## Ti3Sr2BaO9 (space group P-3m1), +0.75% biaxial strain in the (0001) plane
rigid-ion Morse (force field) results
energy relative to the unstrained cell: 1.606 meV/atom
mean in-plane stress, positive in tension: 2.747 GPa

## ZrSrGe2Si2 (space group Imm2)
GGA-PBE results
density: 4.879 g/cm³
mean distance to the nearest neighbour: 2.611 Å
lattice constant a: 3.842 Å
lattice constant b: 3.903 Å
mean distance from the Sr site to its 16 nearest neighbours: 3.522 Å